First-principles data

CuAu-ordered GaInSb$_2$ in P$\bar{4}$m2, #115 by PET-OMat-S (machine-learned potential) → structural energy difference relative to the C222 form -128.2 meV atom⁻¹
InSn in Pm$\bar{3}$m, #221 by DFT-PBE (remark: doubtful: it includes the strain energy of another functional's geometry) → structural energy difference relative to the C222 form -12.25 meV atom⁻¹